First-principles data

crystal  space group  method  result
NaGe  #14  r²SCAN  density of states effective mass for electrons 0.32 m_0; 300 K effective density of conduction-band states NC 4.5e+18 per cm³; energy separation between the two lowest conduction bands 0.07 eV; effective mass of holes 0.96 m_0; hole DOS mass mdh 1.6 m_0; valence band effective density of states Nv at 300 K 5.1e+19 per cm³
MgPd₂CuGa₂  #164  r²SCAN  intensity reflection coefficient at 450 nm 49 %; intensity reflection coefficient at 550 nm 49 %; intensity reflection coefficient at 633 nm 59 %; intensity reflection coefficient at 650 nm 63 %
Sr2WO5  C2/c  r²SCAN  C44 84.4 GPa; C55 56.5 GPa; C66 33.0 GPa; C15 8.7 GPa; C25 -3.2 GPa; C35 -29.0 GPa
Cd2NpMoO8  Cmmm  r²SCAN+U  energy above the convex hull 78 meV atom⁻¹; ρ 7.11 g cm⁻³